When Ca5As3H in P6_3/mcm (-1% biaxial strain in the (0001) plane) is calculated with B3LYP, the calculated direct gap Eg,dir is 1.677 eV.
We ran HSE06 on CdZnSn2O6 in R3 and found that its calculated direct gap Eg,dir is 2.794 eV.
We ran HSE06 on Al3NP2 in I-4m2 and found that its calculated direct gap Eg,dir is 1.603 eV.
Experimentally, unstrained ZnSe0.5Te0.5 (alloy, F-43m) has a band gap of 2.3 eV. We ran HSE06@PBE on Zn2SeTe in R3m (-3% biaxial strain in the (0001) plane) and found that its calculated direct gap Eg,dir is 1.224 eV.